DFT results

We ran DFT-HSE06 on As1 Bi3 Pb2 Zn2 (C2, monoclinic) and found that its minimum optical phonon frequency ω_min at the Γ point (imaginary modes negative) is 29.22 cm^-1.
When Cd2 O8 Sn3 (C2/m, monoclinic) is calculated with DFT-PBEsol, the minimum optical phonon frequency ω_min at the Γ point (imaginary modes negative) is 87.99 cm^-1.
We ran DFT-PBEsol on Ba2 Br2 O2 Zn1 (C2/m, monoclinic) and found that its minimum optical phonon frequency ω_min at the Γ point (imaginary modes negative) is 59.67 cm^-1, its mean electronic dielectric constant ε_∞ is 3.919 and its direction-averaged n(0) is 1.980.
When Ge3 Pb2 Si1 (P3m1, trigonal) is calculated with PET-OMat-S (machine-learned potential), the minimum optical phonon frequency ω_min at the Γ point (imaginary modes negative) is 27.42 cm^-1.